DFT results

DFT (PBEsol) gives diffusion of the pair of substitutional P and a vacancy on Si sites in bulk MnP-type NiSi (remark: not checked against measurements) a migration energy (E_m) of 1.58 eV.
RPBE on r2SCAN geometries predicts that Na migration by the interstitial mechanism in MoP (P-6m2) (remark: not checked against measurements) has a migration barrier in all three dimensions of 0.72 eV and a transition-state solution energy of Na, highest saddle, vs. elemental bulk Na of 8.35 eV.
RPBE gives diffusion of the pair of substitutional Cl and a vacancy on Al sites in bulk CsCl-type IrAl (remark: not checked against measurements) a migration energy (E_m) of 2.16 eV.
RPBE on r2SCAN geometries gives vacancy-assisted Na migration in RuTi (Pm-3m) (on the Ti sublattice, in a pair with one Ti vacancy) (remark: not checked against measurements; an upper bound; activation energies built on it missed their lab check) a migration barrier in all three dimensions of 2.32 eV and an energy of the highest solute–vacancy exchange transition state above the lowest-energy solute–vacancy pair of 1.26 eV.
optB86b-vdW on r2SCAN geometries predicts that vacancy-assisted Cd migration in vanadium aluminium carbide (P6_3/mmc) (on the Al sublattice, in a pair with one Al vacancy) (remark: not checked against measurements; activation energies built on it missed their lab check) has an E_m in the (001) plane of 0.74 eV and an energy of the highest solute–vacancy exchange transition state above the lowest-energy solute–vacancy pair of 0.61 eV.
DFT (PBEsol) predicts that diffusion of the pair of substitutional Ag and a vacancy on Al sites along the Σ5 (210)[001] symmetric tilt grain boundary in L12 Al3Sc (remark: not checked against measurements) has a ΔE_m ([001]) of 0.68 eV, a ΔE_m ([1-20]) of 1.04 eV, a lowest activation energy for migration along the boundary minus that in the bulk of -0.46 eV and a migration barrier in the easiest direction minus the bulk's, plus the segregation energy of -1.87 eV.
PBEsol on r2SCAN geometries gives V migration by the vacancy mechanism in Mo3Si (Pm-3n) (on Mo's site, paired with a vacancy of Mo) (remark: not checked against measurements; activation energies built on it missed their lab check) a migration barrier in all three dimensions of 2.97 eV and an energy of the highest solute–vacancy exchange transition state above the lowest-energy solute–vacancy pair of 2.97 eV.
r2SCAN meta-GGA predicts that As interstitial migration in zinc blende gallium monophosphide (F-43m) (path: the lowest for long-range travel, charge +1) (remark: not checked against measurements) has a barrier height for migration of 0.87 eV.